DFT results

According to ωB97X-D3(BJ), the post-reaction complex of the gas-phase protolysis V(N(CH3)2)4 + CH3OH → V(N(CH3)2)3(CH3O) + HN(CH3)2 (doublet) has a V-N distance (bond that the reaction breaks) of 2.53 Å, a V-N Mayer bond order (bond that the reaction breaks) of 0.21, a H-O distance (bond that the reaction breaks) of 2.23 Å, a H-O Mayer bond order (bond that the reaction breaks) of 0.00, a V-O distance (bond that the reaction forms) of 1.83 Å and a V-O Mayer bond order (bond that the reaction forms) of 0.88.